Calculated properties

## orthorhombic SrCuO2
r²SCAN+U with independent particles and r²SCAN+U's gap results
electronic contribution to the relative permittivity at the independent-particle level: 5.24
optical absorption coefficient α at 589 nm: 33.61 per μm
photovoltaic efficiency limit for an absorber thickness of 50 nm: 17.9 %